DFT results

crystal; system; theory; remark; result
otherwise H-saturated Si(110); reaction SiH4(g) → SiH3* + H* (dissociative adsorption) at two top atoms that surface each other across a trough (bare Si and bare Si), 1.25 nm² supercell; RPBE//r2SCAN+rVV10; "r2SCAN+rVV10 missed its lab check on barriers; a barrierless path may exist"; "activation energy with respect to the adsorbed reactant 0.27 eV; transition state energy with respect to the isolated reactants 0.36 eV; barrier for the reverse reaction 2.21 eV; effective energy barrier (largest climb from any state to any later state on the path) 0.36 eV"
Si0.5Ge0.5(100)-(2×1), with one H on each dimer atom; reaction Si-H* + AlMe2(OiPr) → Si-AlMe(OiPr)* + CH4 (ligand exchange on a hydrogen-ended surface), 1.22 nm² cell; ωB97M-V//r2SCAN+rVV10 with a CCSD(T) cluster correction; "not checked against measurements; one random arrangement of the alloy"; "activation energy with respect to the adsorbed reactant 1.46 eV; transition state energy with respect to the isolated reactants 0.82 eV; reverse activation energy from the adsorbed products 1.91 eV; overall energy barrier including desorption (largest rise from any state to a later one) 1.46 eV"
amorphous SiO2 with 4.1 OH groups per square nanometer; "reaction O-H* + O-Si(SiCl3)Cl2* → (O)2Si(SiCl3)Cl* + HCl (later ligand exchange; following O-H* + Si2Cl6 → O-Si(SiCl3)Cl2* + HCl; the grafted Si is bonded to one O of the surface; SiCl3 = trichlorosilyl), 1.45 nm² supercell"; HSE06-D3(BJ)//r2SCAN+rVV10; "r2SCAN+rVV10 missed its lab check on barriers; may be largely strain; one patch of a glass that a learned potential made"; "activation energy 1.80 eV; reverse activation energy from the adsorbed products 0.97 eV"
a-Si3N4 with 4.3 NH2/nm² and 4.3 NH/nm²; reaction N-H* + Hf(OiPr)4 → N-Hf(OiPr)3* + iPrOH (Hf(OiPr)4 = tetraisopropoxohafnium), surface cell area 2.33 nm²; rev-vdW-DF2//r2SCAN+rVV10; "r2SCAN+rVV10 missed its lab check on barriers; its edge-sharing tetrahedra may be unusually reactive; one patch of a glass that a learned potential made; the slab has a lower form"; "energy barrier with respect to the adsorbed state 0.85 eV; TS energy relative to separated reactants -0.87 eV"
hydroxylated α-Al2O3(0001), with 15.3 bridging OH per nm²; reaction O-H* + GaMe3 → O-GaMe2* + CH4 (first ligand exchange), 1.37 nm² cell; r2SCAN+rVV10; this method missed its lab check on barriers; "activation energy with respect to the adsorbed reactant 1.13 eV; transition state energy with respect to the isolated reactants -0.08 eV; reverse activation energy from the adsorbed products 1.26 eV; overall energy barrier including desorption (largest rise from any state to a later one) 1.13 eV"
bare Ru(0001) surface; "reaction MoO2Cl2 → MoO2Cl2* (between the inhibitors) at a full inhibitor layer of butanethiol (bound by BuSH → C4H9S* + ½ H2; 5.7 per nm²), less one molecule per cell,, surface cell area 1.57 nm²"; r2SCAN+rVV10; "not checked against measurements; the adsorbed precursor is ionized, so this holds only at about one per cell; the top may be a constrained point on the way into the layer"; energy barrier with respect to the adsorbed state 0.46 eV
Ge(110), with one H on each top Ge atom; "etch step (*Ge)(*GeH)GeF2 + HF(g) → (*Ge)GeF3 + *GeH2 (HF breaking the Ge-Ge chain bond; once the site has reacted with 1 HF), 1.36 nm² cell"; RPBE//r2SCAN+rVV10; r2SCAN+rVV10 missed its lab check on barriers; "reaction barrier measured from the adsorbed initial state 1.69 eV; barrier height relative to the separated reactants 1.53 eV; reverse activation barrier 0.92 eV"
amorphous HfO2 with 6.7 OH per nm²; reaction O-H* + SiMe2(tBu)(NMe2) → O-SiMe2(tBu)* + HNMe2 (SiMe2(tBu)(NMe2) = (tert-butyl)(dimethylamino)dimethylsilane), 1.19 nm² cell; ωB97M-V//r2SCAN+rVV10; "r2SCAN+rVV10 missed its lab check on barriers; one patch of a glass that a learned potential made"; "energy barrier with respect to the adsorbed state 1.30 eV; TS energy relative to separated reactants 0.07 eV"
hydroxylated wurtzite ZnO(0001) (5.6 bridging OH/nm²); "reaction Hf(NMe2)4 → Hf(NMe2)3* + NMe2* (with further changes of bonds; Hf(NMe2)4 = tetrakis(dimethylamido)hafnium), surface cell area 1.08 nm²"; optB88-vdW//r2SCAN+rVV10; "r2SCAN+rVV10 missed its lab check on barriers; crowded by its periodic images; includes a rearrangement of the surface; the polar slab has an unscreened field; the saddle may be that of another motion"; energy barrier with respect to the adsorbed state 0.39 eV